Calculated properties

compound & system & theory & remark & result \\
\hline
transition state of the gas-phase oxidative addition Rh(Me-amd)(CO)2 + CH3CH2I → Rh(Me-amd)(C2H5)I(CO)2 & singlet path; Me-amd: N,N'-dimethylacetamidinate & ωB97X-D3(BJ) & - & magnitude of the imaginary frequency 468 cm-1; total Hirshfeld charge on the first reactant's atoms 0.02 e \\
the transition state of the gas-phase abstraction Rh(Me-amd)(CO)2 + Cl → Rh(CH3NC(CH3)NCH2)(CO)2 + HCl & doublet path; Me-amd: N,N'-dimethylacetamidinate & ωB97X-D3(BJ) & - & magnitude of the imaginary frequency 383 cm-1; Rh-Cl distance (additional bond between the two reactants) 3.14 Å; Rh-Cl Mayer bond order (additional bond between the two reactants) 0.22; total Hirshfeld charge on the first reactant's atoms 0.41 e; net spin population on the first reactant's atoms 0.78 \\
transition state of the gas-phase abstraction Rh(MeCp)(chd) + H → Rh(cyclo[CH2CHCHCHCHCH])(MeCp) + H2 & doublet path; chd: 1,3-cyclohexadiene & ωB97X-D3(BJ) & - & magnitude of the imaginary frequency 1228 cm-1; total Hirshfeld charge on the first reactant's atoms 0.05 e; net spin population on the first reactant's atoms 0.48 \\
first transition state in the aqueous cleavage of the Hf-O bond of Hf(OH)3-OTi(OH)3 (a cluster model of doped or mixed HfO2) by F⁻ & 3 further explicit waters, etchant at 1 mol/L, a path on which the metal first binds the new group; at this point: Hf-F forms & B3LYP-D4/C-PCM & - & magnitude of the imaginary frequency 106 cm-1; Hf-F distance (forming bond) 2.776 Å \\
the transition state of the gas-phase ligand exchange ZrF4 + SiCl4 → ZrClF3 + SiCl3F & singlet path & ωB97X-D3(BJ) & - & magnitude of the imaginary frequency 63 cm-1; Zr-Cl distance (additional bond between the two reactants) 2.82 Å; Zr-Cl Mayer bond order (additional bond between the two reactants) 0.30; total Hirshfeld charge on the first reactant's atoms -0.10 e \\
transition state for the gas-phase ligand-exchange reaction Ir(CH$_{2}$CHCH$_{2}$)(CO)$_{3}$ + Zn(C$_{2}$H$_{5}$)$_{2}$ → Ir(C$_{2}$H$_{5}$)(CO)$_{3}$ + Zn(CH$_{2}$CHCH$_{2}$)(C$_{2}$H$_{5}$) & singlet-state reaction & ωB97X-D3(BJ) & - & magnitude of the imaginary frequency 93 cm-1; Ir-Zn distance (additional bond between the two reactants) 2.69 Å; Ir-Zn Mayer bond order (additional bond between the two reactants) 0.15; total Hirshfeld charge on the first reactant's atoms 0.09 e \\
first transition state (TS1) for HF2⁻ attack on NbO(OH)2-ONbO(OH)2 (a cluster representing Nb2O5) leading to Nb–O bond rupture in water & 3 further explicit waters, etchant at 1 mol/L, a path on which the metal first binds the new group; at this point: Nb-F forms and H transfer & B3LYP-D4/C-PCM & - & magnitude of the imaginary frequency 80 cm-1 \\
transition state of the gas-phase protolysis Pt(MeCp)(CH3)3 + CH3C(O)OH → Pt(CH3C(O)O)(MeCp)(CH3)2 + CH4 & singlet-state reaction & ωB97X-D3(BJ) & - & magnitude of the imaginary frequency 1356 cm-1; total Hirshfeld charge on the first reactant's atoms 0.12 e \\
TS for gas-phase activation of CH$_{3}$OH by Ru(CH$_{2}$CHCH$_{2}$)$_{2}$ via oxidative addition to form RuH(CH$_{2}$CHCH$_{2}$)$_{2}$(CH$_{3}$O) & singlet-state reaction & ωB97X-D3(BJ) & - & magnitude of the imaginary frequency 917 cm-1; total Hirshfeld charge on the first reactant's atoms 0.22 e \\
transition state of the gas-phase protolysis Pt(CH3)2CpCl + HCl → Pt(CH3)CpCl2 + CH4 & elementary reaction 2 of 2 in the spin-singlet route & ωB97X-D3(BJ) & - & magnitude of the imaginary frequency 130 cm-1; Pt-H distance (additional bond between the two reactants) 2.11 Å; Pt-H Mayer bond order (additional bond between the two reactants) 0.15; total Hirshfeld charge on the first reactant's atoms 0.58 e \\
transition state of the gas-phase oxidative addition Rh(Me-amd)(CO)2 + CH4 → RhH(Me-amd)(CH3)(CO)2 & singlet path; Me-amd: N,N'-dimethylacetamidinate & ωB97X-D3(BJ) & - & magnitude of the imaginary frequency 995 cm-1; total Hirshfeld charge on the first reactant's atoms 0.07 e \\
TS1 for Hf-O cleavage of Hf(OH)$_{3}$-OHf(OH)$_{3}$ (HfO$_{2}$ cluster model) by aqueous F⁻ & 3 further explicit waters, etchant at 1 mol/L, a path on which the metal first binds the new group; at this point: Hf-F forms & B3LYP-D4/C-PCM & - & magnitude of the imaginary frequency 49 cm-1; angle between the forming bond and the bond to the leaving group 91 degrees \\
the transition state of the gas-phase abstraction B(CH3)3 + NH2 → B(CH2)(CH3)2 + NH3 & doublet path & ωB97X-D3(BJ) & - & magnitude of the imaginary frequency 1608 cm-1; total Hirshfeld charge on the first reactant's atoms 0.03 e; net spin population on the first reactant's atoms 0.42 \\
gas-phase protonolysis TS for Pt(CH$_{2}$CHCH$_{2}$)$_{2}$ + HI → Pt(CH$_{2}$CHCH$_{2}$)I + CH$_{3}$CHCH$_{2}$ & elementary reaction 1 of 2 in the spin-singlet route & ωB97X-D3(BJ) & - & magnitude of the imaginary frequency 157 cm-1; Pt-H distance (additional bond between the two reactants) 1.64 Å; Pt-H Mayer bond order (additional bond between the two reactants) 0.48; total Hirshfeld charge on the first reactant's atoms 0.20 e \\
transition state for the gas-phase ligand-exchange reaction Co(CH$_{2}$CHCH$_{2}$)(CO)$_{3}$ + AlH(CH$_{3}$)$_{2}$ → CoH(CO)$_{3}$ + Al(CH$_{2}$CHCH$_{2}$)(CH$_{3}$)$_{2}$ & singlet-state reaction & ωB97X-V & - & magnitude of the imaginary frequency 290 cm-1; Co-Al distance (additional bond between the two reactants) 2.70 Å; Co-Al Mayer bond order (additional bond between the two reactants) 0.22; total Hirshfeld charge on the first reactant's atoms 0.21 e \\
the transition state of the gas-phase addition CrO2Cl2 + NH3 → Cr(NH2O)(OH)Cl2 & triplet path, step 1 of 2 & ωB97X-D3(BJ) & - & magnitude of the imaginary frequency 479 cm-1; O-N distance (additional bond between the two reactants) 1.88 Å; O-N Mayer bond order (additional bond between the two reactants) 0.45; total Hirshfeld charge on the first reactant's atoms -0.49 e; net spin population on the first reactant's atoms 1.49 \\
the transition state of the gas-phase oxidative addition Rh(Me-amd)(CO)2 + HI → RhH(Me-amd)I(CO)2 & singlet path; Me-amd: N,N'-dimethylacetamidinate & ωB97X-D3(BJ) & - & magnitude of the imaginary frequency 191 cm-1; total Hirshfeld charge on the first reactant's atoms 0.20 e \\
the transition state of the gas-phase ligand exchange SiH(CH3)2(N(CH3)2) + BH3 → SiH2(CH3)(N(CH3)2) + BH2CH3 & singlet path & ωB97X-D3(BJ) & - & magnitude of the imaginary frequency 275 cm-1; Si-B distance (additional bond between the two reactants) 2.46 Å; Si-B Mayer bond order (additional bond between the two reactants) 0.20; total Hirshfeld charge on the first reactant's atoms 0.22 e \\
transition state of the gas-phase ligand exchange Rh(hfac)(CO)2 + SiH2Cl2 → RhCl(CO)2 + SiH2ClOC(CF3)(CHC(CF3)(O)) & singlet path; hfac: hexafluoroacetylacetonate & ωB97X-D3(BJ) & - & magnitude of the imaginary frequency 131 cm-1; total Hirshfeld charge on the first reactant's atoms 0.16 e \\
TS for gas-phase activation of CH$_{3}$CH$_{2}$I by Ni(PF$_{3}$)$_{3}$ via oxidative addition to form Ni(C$_{2}$H$_{5}$)I(PF$_{3}$)$_{3}$ & singlet-state reaction & ωB97X-D3(BJ) & - & magnitude of the imaginary frequency 379 cm-1; total Hirshfeld charge on the first reactant's atoms -0.11 e \\
transition state of the gas-phase oxygen transfer WCp2 + N2O → WOCp2 + N2 & singlet-state reaction & ωB97X-D3(BJ) & spin-contaminated & magnitude of the imaginary frequency 180 cm-1; total Hirshfeld charge on the first reactant's atoms -0.08 e; magnitude of the net spin population on the first reactant's atoms 0.00 \\
gas-phase protonolysis TS for SiH$_{2}$I$_{2}$ + HN(CH$_{3}$)$_{2}$ → SiHI$_{2}$N(CH$_{3}$)$_{2}$ + H$_{2}$ & singlet-state reaction & ωB97X-D3(BJ) & - & magnitude of the imaginary frequency 1517 cm-1; Si-H distance (additional bond between the two reactants) 1.88 Å; Si-H Mayer bond order (additional bond between the two reactants) 0.20; total Hirshfeld charge on the first reactant's atoms -0.17 e \\
the transition state of the gas-phase protolysis GeHF3 + HF → GeF4 + H2 & singlet path & ωB97X-D3(BJ) & - & magnitude of the imaginary frequency 1228 cm-1; Ge-H distance (additional bond between the two reactants) 1.86 Å; Ge-H Mayer bond order (additional bond between the two reactants) 0.19; total Hirshfeld charge on the first reactant's atoms 0.04 e \\
the transition state of the gas-phase protolysis RuCl2(CO)3 + HCOOH → Ru(HCOO)Cl(CO)3 + HCl & singlet path & ωB97X-D3(BJ) & - & magnitude of the imaginary frequency 333 cm-1; total Hirshfeld charge on the first reactant's atoms 0.16 e \\
transition state of the gas-phase abstraction Pt(CH3)2(cod) + NH2 → Pt(cyclo[CH2CH2CHCHCH2CHCHCH])(CH3)2 + NH3 & doublet path; cod: 1,5-cyclooctadiene & ωB97X-D3(BJ) & - & magnitude of the imaginary frequency 1563 cm-1; total Hirshfeld charge on the first reactant's atoms 0.06 e; net spin population on the first reactant's atoms 0.42 \\
the transition state of the gas-phase protolysis IrCl(CO)3 + H2O2 → Ir(OOH)(CO)3 + HCl & singlet path & ωB97X-D3(BJ) & - & magnitude of the imaginary frequency 56 cm-1; total Hirshfeld charge on the first reactant's atoms -0.03 e \\
second transition state in the aqueous cleavage of the Al-O bond of Al(OH)2(H2O)-OAl(OH)2(H2O) (a cluster model of Al2O3) by acetic acid & 3 further explicit waters, etchant at 1 mol/L, a path on which the metal first binds the new group; at this point: Al-O breaks & B3LYP-D4/C-PCM & - & magnitude of the imaginary frequency 104 cm-1 \\
transition state of the gas-phase addition WO2Cl2 + SiH3N(CH3)2 → WO(N(CH3)2)(SiH3O)Cl2 & singlet-state reaction & ωB97X-D3(BJ) & - & magnitude of the imaginary frequency 238 cm-1; total Hirshfeld charge on the first reactant's atoms -0.06 e \\
the transition state of the gas-phase protolysis MoO2(acac)2 + HI → MoO2(acac)I + Hacac & singlet path; Hacac: acetylacetone (enol), acac: acetylacetonate & ωB97X-D3(BJ) & - & magnitude of the imaginary frequency 34 cm-1; total Hirshfeld charge on the first reactant's atoms 0.40 e \\
the third transition state in the aqueous cleavage of the Ga-As bond of Ga(OH)2(H2O)-AsH2 (a cluster model of GaAs) by H3PO4 & 4 further explicit waters, etchant at 1 mol/L, a path on which the metal first binds the new group; at this point: Ga-As breaks & B3LYP-D4/C-PCM & - & magnitude of the imaginary frequency 52 cm-1 \\
transition state on the gas-phase abstraction pathway from Al(CH$_{3}$)$_{2}$Cl + O to Al(CH$_{2}$)(CH$_{3}$)Cl + OH & S = 1 pathway & ωB97X-D3(BJ) & - & magnitude of the imaginary frequency 1592 cm-1; Al-O distance (additional bond between the two reactants) 1.76 Å; Al-O Mayer bond order (additional bond between the two reactants) 1.03; C-O distance (additional bond between the two reactants) 2.37 Å; C-O Mayer bond order (additional bond between the two reactants) 0.13; total Hirshfeld charge on the first reactant's atoms 0.33 e \\
the transition state of the gas-phase protolysis AlH(CH3)I + HI → AlHI2 + CH4 & singlet path & ωB97X-D3(BJ) & - & magnitude of the imaginary frequency 756 cm-1; Al-H distance (additional bond between the two reactants) 1.92 Å; Al-H Mayer bond order (additional bond between the two reactants) 0.14; total Hirshfeld charge on the first reactant's atoms -0.10 e \\